Simulation summary

r²SCAN gives SmPd2Ge [Pnma] an interband ε2 at 3 eV of 12 and an interband ε2 at 5 eV of 7.6. r²SCAN gives AgPdTe [P4/nmm] an interband ε2 at 0.5 eV of 20, an interband ε2 at 0.75 eV of 28, an interband ε2 at 1 eV of 18, an interband ε2 at 1.25 eV of 8.3, an interband ε2 at 1.5 eV of 4.1 and an interband ε2 at 2 eV of 2.5. r²SCAN gives RuNb4S8 [P63/mmc] an interband ε2 at 0.5 eV of 20, an interband ε2 at 0.75 eV of 22, an interband ε2 at 1 eV of 11, an interband ε2 at 1.25 eV of 8.4, an interband ε2 at 1.5 eV of 6.7 and an interband ε2 at 2 eV of 5.9. r²SCAN predicts that VRh [Cmmm] has an interband ε2 at 3 eV of 33 and an interband ε2 at 5 eV of 11. r²SCAN predicts that Ag5BiS5 [C2/m] has an interband ε2 at 0.5 eV of 34, an interband ε2 at 0.75 eV of 14, an interband ε2 at 1 eV of 7.4, an interband ε2 at 1.25 eV of 4.3, an interband ε2 at 1.5 eV of 6.2 and an interband ε2 at 2 eV of 4.3. r2SCAN+rVV10 gives LaIrIn2Te [P4/mmm] an interband ε2 at 0.5 eV of 3.0, an interband ε2 at 0.75 eV of 2.5, an interband ε2 at 1 eV of 2.2, an interband ε2 at 1.25 eV of 3.4, an interband ε2 at 1.5 eV of 5.7 and an interband ε2 at 2 eV of 9.9. r2SCAN+rVV10 predicts that Sb2Te3 [Fdd2] has an interband ε2 at 3 eV of 16 and an interband ε2 at 5 eV of 3.9. r²SCAN predicts that Ca2Au6Ge [P-3m1] has an interband ε2 at 0.5 eV of 58, an interband ε2 at 0.75 eV of 46, an interband ε2 at 1 eV of 42, an interband ε2 at 1.25 eV of 39, an interband ε2 at 1.5 eV of 25 and an interband ε2 at 2 eV of 19. r²SCAN gives Ta3Rh3Pd2 [Pmmm] an interband ε2 at 0.5 eV of 74, an interband ε2 at 0.75 eV of 48, an interband ε2 at 1 eV of 35, an interband ε2 at 1.25 eV of 39, an interband ε2 at 1.5 eV of 41 and an interband ε2 at 2 eV of 33. r2SCAN+rVV10 gives CaBi3 [P-1] an interband ε2 at 3 eV of 14 and an interband ε2 at 5 eV of 6.1. r²SCAN gives Ag5Zn3 [P4/mmm] an interband ε2 at 3 eV of 7.2 and an interband ε2 at 5 eV of 3.5. r²SCAN predicts that TiFe3Rh4 [P4/mmm] has an interband ε2 at 3 eV of 23 and an interband ε2 at 5 eV of 6.8.